First-principles data

At the r2SCAN+rVV10 level, NiMnO$_{3}$ (space group Cmcm, orthorhombic) shows a mean atomic volume of 9.8 Å³/atom.
At the r2SCAN+U level, Mn(PO$_{4}$)F (space group P$\bar{1}$, triclinic) shows a mean atomic volume of 11.2 Å³/atom.
According to hybrid DFT (HSE06), RbFe(O$_{2}$)(S$_{2}$O$_{6}$) (space group P2/m, monoclinic) has a mean atomic volume of 15.2 Å³/atom.
At the r2SCAN0 level, lithium trifluoroberyllate (space group C2/c, monoclinic) shows a mean atomic volume of 9.3 Å³/atom.
According to r2SCAN+rVV10, Bi2InO3I3 (space group Pmmn) has a mean atomic volume of 24.5 Å³/atom.
According to r2SCAN+rVV10, Bi$_{2}$CdSe$_{4}$ (space group Fd$\bar{3}$m, cubic) has a mean atomic volume of 30.1 Å³/atom.
According to DFT (r2SCAN), VMnSb (space group P4/nmm, tetragonal) has a mean atomic volume of 18.2 Å³/atom.
At the DFT-PBE level, La$_{2}$Be$_{2}$I (space group P6$_{3}$/mmc, hexagonal) shows a mean atomic volume of 25.7 Å³/atom.